| Compound | Symmetry | Method | Result |
|---|---|---|---|
| rhombohedral Zn4MgSeTe4 | R3m, #160 | LDA | conduction-band effective mass 0.10 m0 |
| RhAl5 | P4/mmm | HSE | D(E) averaged from about 0.2 eV below to about 0.2 eV above EF 0.283 states/eV per atom |